DFT results

## AlGa3P4 (aluminum gallium phosphide) in P-43m, #215
PET-OMat-S (machine-learned potential) results
V/N: 21 A^3/atom

## Na2TeO3 in Pma2, -0.75% uniaxial strain along [100]
RPBE results
remark: doubtful: it includes the strain energy of another functional's geometry
E_strained − E_unstrained: 2.722 meV atom⁻¹

## tetragonal Mo5Si3 in I4/mcm
AM05 results
density of states within about 0.4 eV of the Fermi energy: 0.619 states/eV per atom

## Li4Fe3CoO8 (lithium iron cobalt oxide) in R-3m, #166
DFT (LDA) results
total magnetic moment per atom: 0.2 μ_B/atom